Calculated properties

Crystal	Case	Functional	Remark	net GPC (Rh, 100 °C) [atoms/nm²]
Rh thermal ALD process [RhCl(CO)2]2/HCOOH on Rh(111)	doses: 10 Pa for 2 s then 100 Pa for 10 s, with 5 s purges	a mean-field microkinetic model on rev-vdW-DF2 (worse than guessing on published processes)	this model missed its lab check; the model has no sink for the precursor's carbon, so any that stays limits growth; no growth of Rh; that may be false, as this functional puts deposition too far uphill; not yet steady	0.0070